Simulation summary

Formula, System, Method, Remark, Result
GaSe on SnS2, -, HSE06 with r2SCAN's spin-orbit shift, -, computed energy gap of SnS2 2.457 eV; computed energy gap of GaSe 2.983 eV
PbZrO3/PbSnO3 interface (substrate: PbSnO3(001)), -, a dielectric-dependent hybrid with spin–orbit coupling, this method failed a lab check: barrier for electrons, barrier height for electrons going from PbZrO3 to PbSnO3 -0.764 eV
P63/mmc Zr(10-10) on F-43m CdTe(110), -, r2SCAN+rVV10, -, minimum interfacial distance 2.76 Å; interfacial dipole energy -0.37 eV
Pa-3 SrN2O6(111)/P63/mmc MoTe2(0001) interface, -, r2SCAN+rVV10 with HSE06 band edges, -, barrier height for holes going from SrN2O6 to MoTe2 -4.67 eV; barrier height for electrons going from MoTe2 to SrN2O6 -0.10 eV
Ag(111) contact to 1L-α-In2Se3 (tetrahedral In down), -, r2SCAN+rVV10 with HSE06 band edges, "this method failed a lab check: a barrier's change between two contacts, against spectra", Schottky barrier Φn 0.168 eV; Schottky barrier Φp 1.37 eV
RhGe contact on InGaAs2(110), -, r2SCAN meta-GGA, -, interface energy per unit area 0.86 J/m^2
Re(0001) contact to 1L-GeS, -, r2SCAN+rVV10, the sheet didn't stay whole, Wad (unrelaxed) 2.509 J/m^2; equilibrium interlayer distance deq 2.226 Å; work function Φ of the contact 5.045 eV; VL shift on addition of the two-dimensional layer -0.900 eV
Fd-3m YNi2(111) on R-3m Ba3P2O8(0001), -, r2SCAN+rVV10 with HSE06 band edges, this method failed a lab check: a barrier's change between two metals on one substrate, Schottky barrier Φn 1.07 eV; Schottky barrier Φp 5.98 eV
Mg(10-10) contact to 1L-WSi2N4, -, r2SCAN+rVV10 with HSE06 band edges, "this method failed a lab check: a barrier's change between two contacts, against spectra", Schottky barrier Φn 0.44 eV; Schottky barrier Φp 2.254 eV
Hf2Ga3 contact on 4H-SiC(0001), -, r2SCAN meta-GGA, -, interface energy per unit area 1.60 J/m^2
B substituting for Si at the TaSi2(10-10)/Si(001) interface, 1.12×10¹⁴ atoms/cm², HSE06 hybrid DFT, a nearly equal site gives another shift; the contact is strongly strained; this method puts another site lower; an idealized interface; the same calculation in r2SCAN failed its lab check, "ΔE vs. main interface site (Si site, Si interior) 0.82 eV; dopant energy on the Si lattice site in the third Si atomic layer from the interface, relative to the primary interface site 0.28 eV; E(Si site, 2nd atomic layer of Si) − E(main interface site) 0.00 eV; energy on the Si site in the first atomic layer of TaSi2 relative to the main interface site -0.06 eV; energy of an interstitial at the interface relative to the main interface site -0.07 eV; energy at the Si site in bulk TaSi2 relative to the main interface site 0.74 eV"
crystalline V3Al on amorphous HfSiO4 with 4.5 O/nm² between them, -, r2SCAN meta-GGA, a learned potential made the glass, work function of the separated electrode 3.809 eV; W_sep (unrelaxed) 1.483 J/m^2
Pm-3m HfRu(110) on Cmcm YBO3(100), -, r2SCAN+rVV10 with HSE06 band edges, this method failed a lab check: a barrier's change between two metals on one substrate, Schottky barrier Φn 2.15 eV; Schottky barrier Φp 4.96 eV
F-43m GaP(110) on F-43m AlP(110), -, r2SCAN+rVV10 with dielectric-dependent hybrid r2SCAN band edges, this method missed its lab check, barrier height for electrons going from AlP to GaP 0.47 eV
Ta2AlC contact on GaN(0001), -, r2SCAN meta-GGA, -, interface energy per unit area -0.94 J/m^2
Pb(111)/LaGaO3(120) (orthorhombic perovskite structure), -, r2SCAN+rVV10, this method failed a lab check: a work of adhesion's change between two substrates, ideal work of separation 0.53 J/m^2; work of adhesion (capped at twice the metal surface energy) 0.53 J/m^2; contact angle 82 deg
film of Fm-3m Co2FeSi(100) on Ibam SiS2(010), -, r2SCAN+rVV10, this method failed a lab check: work of separation, ideal work of separation 2.13 J/m^2
substitutional Ge on the Al or Ga site at the AlAs/GaAs(001) heterointerface, 1.56×10¹⁴ atoms/cm², r2SCAN meta-GGA, -, "energy at the Ga site in bulk GaAs relative to the main interface site 0.03 eV; relative energy when substituting for Ga in the 8th GaAs atomic layer (main interface site = 0) 0.03 eV; relative energy for Ga-site substitution in the fourth GaAs atomic layer (main interface site = 0) 0.05 eV; dopant energy on the Ga lattice site in the second GaAs atomic layer from the interface, relative to the primary interface site 0.03 eV; energy on the Al site in the first atomic layer of AlAs relative to the main interface site 0.00 eV; energy at the Al site in bulk AlAs relative to the main interface site 0.01 eV"
film of P4/nmm LaOBr(001) on P4/mmm TiAl(110), -, r2SCAN+rVV10, this method missed its lab check, optical dielectric constant of the film along the surface normal 4.27
film of Pm-3m ScAl3(100) on Fm-3m MgS(100), -, r2SCAN+rVV10, this method failed a lab check: work of separation, ideal work of separation 0.59 J/m^2
crystalline Nb3Mo on amorphous HfSiO4 with 7 O/nm² between them, -, r2SCAN meta-GGA, a learned potential made the glass, work function of the separated electrode 5.059 eV; W_sep (unrelaxed) 2.148 J/m^2
P41212 Ti5Si4(001) on R-3m Bi(01-12), -, r2SCAN+rVV10, -, ideal work of separation 1.65 J/m^2; minimum interfacial distance 2.76 Å; contact potential difference Φ(Ti5Si4) − Φ(Bi) -0.55 eV
film of Pnnm NiSb2(110) on F-43m ZnSe(110), -, r2SCAN+rVV10, this method failed a lab check: work of separation, ideal work of separation 0.53 J/m^2
film of P63/mmc Cr2AlC(0001) on Pnma SrTa2O6(101), -, r2SCAN+rVV10, this method failed a lab check: work of separation, ideal work of separation 0.70 J/m^2